DFT results

cubic PtAl2 (platinum dialuminide) [Fm-3m], one N atom captured by the Pt monovacancy by PBEsol on rescaled r²SCAN geometries (remark: not checked against measurements; the lowest interstitial has a host atom off its site, which may take a high barrier to reach; in the undisturbed crystal it would dissolve less, bind to vacancies much more strongly and perhaps move faster) -> common logarithm of the vacancy content per matrix atom that puts half of the N in N–vacancy complexes at 100 °C -21.8, common logarithm of the vacancy content per matrix atom that puts half of the N in N–vacancy complexes at 400 °C -12.1, common logarithm of the vacancy content per matrix atom that puts half of the N in N–vacancy complexes at 800 °C -7.6
TiC [Fm-3m], N trapped at a vacancy of C by r2SCAN (remark: not checked against measurements; the lowest interstitial has a host atom off its site, which may take a high barrier to reach; in the undisturbed crystal it would dissolve less, bind to vacancies much more strongly and perhaps move faster) -> common logarithm of the vacancy content per matrix atom that puts half of the N in N–vacancy complexes at 100 °C -55.8, common logarithm of the vacancy content per matrix atom that puts half of the N in N–vacancy complexes at 400 °C -30.4, common logarithm of the vacancy content per matrix atom that puts half of the N in N–vacancy complexes at 800 °C -18.7